Simulation summary

amorphous Al2O3 with 7.2×10¹⁴ OH/cm², MoF6 adsorbed on a full inhibitor layer of acetic acid (bound by AcOH + OH* → C2H3O2* + H2O; 5.4 per nm²), surface cell area 1.11 nm², p = 10 Pa
functional: transition-state theory on optB88-vdW//r2SCAN+rVV10
remark: not checked against measurements; one patch of a glass that a learned potential made; the reference layer relaxed to a lower form; the slab has a lower form; with estimated vibrations
base-10 logarithm of the equilibrium fractional coverage of the intact adsorbate at 400 °C, without reactions: -10.7

clean TiN(100), dicarbonyl(methylcyclopentadienyl)(nitrosyl)molybdenum adsorbed on a full inhibitor layer of acetylacetone (enol) (bound by Hacac → C5H7O2* + ½ H2; 3.4 per nm²), surface cell area 1.78 nm², p = 10 Pa
functional: transition-state theory on rev-vdW-DF2//r2SCAN+rVV10
remark: not checked against measurements; its electronic state is in doubt; with estimated vibrations
base-10 logarithm of the equilibrium fractional coverage of the intact adsorbate at 250 °C, without reactions: -10.5

methylated amorphous SiO2 as a model for SiOCH, with 2.8 Si–CH3 nm⁻² and 1.4 OH nm⁻², Si2H6 adsorbed, surface cell area 1.45 nm², p = 10 Pa
functional: transition-state theory on rev-vdW-DF2//r2SCAN+rVV10
remark: not checked against measurements; one patch of a glass that a learned potential made; the slab may have a lower form
base-10 logarithm of the equilibrium fractional coverage of the intact adsorbate at 250 °C, without reactions: -7.7

amorphous HfO2 with 6.7×10¹⁴ OH/cm², hexafluoroacetylacetone (enol) adsorbed, surface cell area 1.19 nm², p = 10 Pa
functional: transition-state theory on ωB97M-V//r2SCAN+rVV10
remark: not checked against measurements; one patch of a glass that a learned potential made
base-10 logarithm of the equilibrium fractional coverage of the intact adsorbate at 250 °C, without reactions: -2.7

bare Ru(0001), dichlorobis(cyclopentadienyl)hafnium adsorbed on a full inhibitor layer of aniline (bound by aniline → C6H6N* + ½ H2; 1.9 per nm²), less one molecule per cell,, 1.57 nm² cell, gas at 10 Pa
functional: transition-state theory on r2SCAN+rVV10
remark: not checked against measurements; with estimated vibrations
base-10 logarithm of the equilibrium fractional coverage of the intact adsorbate at 250 °C, without reactions: 0.0

clean W(110), tetrakis(dimethylamido)hafnium adsorbed on a full inhibitor layer of butyl(dimethylamino)dimethylsilane (bound by SiMe2(nBu)(NMe2) → SiC8H20N* + ½ H2; 2.0 per nm²), less one molecule per cell,, surface cell area 1.48 nm², p = 10 Pa
functional: transition-state theory on optB88-vdW//r2SCAN+rVV10
remark: not checked against measurements; with estimated vibrations
base-10 logarithm of the equilibrium fractional coverage of the intact adsorbate at 250 °C, without reactions: -6.1

amorphous Si3N4 with 4.3 NH2 and 4.3 NH per 100 Å² of surface, (cyclopentadienyl)tris(dimethylamido)hafnium adsorbed on a full inhibitor layer of CF3COOH (bound by CF3COOH + NH2* → C2O2F3* + NH3; 3.4 per nm²), surface cell area 1.16 nm², p = 10 Pa
functional: transition-state theory on rev-vdW-DF2//r2SCAN+rVV10
remark: not checked against measurements; one patch of a glass that a learned potential made; the slab has a lower form; with estimated vibrations
base-10 logarithm of the equilibrium fractional coverage of the intact adsorbate at 250 °C, without reactions: -10.5

clean Cu(111), RuO4 adsorbed on a full inhibitor layer of methanethiol (bound by MeSH → CH3S* + ½ H2; 6.1 per nm²), less one molecule per cell,, surface cell area 1.48 nm², p = 10 Pa
functional: transition-state theory on r2SCAN+rVV10
remark: not checked against measurements; the inhibitors move aside, over an unknown barrier; with estimated vibrations
base-10 logarithm of the equilibrium fractional coverage of the intact adsorbate at 250 °C, without reactions: 0.0